Computed values

tetragonal Fe4Co4PtNi (space group P4mm, No. 99), iron-site chromium (CrFe) (site 1 of 4), 1 in 16
functional: r2SCAN meta-GGA
remark: doubtful
cell spin magnetic moment: 80.15 μB

Au3Sb2 (space group Ibam), Sn substituting for Sb, 1 in 12
functional: r2SCAN meta-GGA
ΔE_sub: -0.28 eV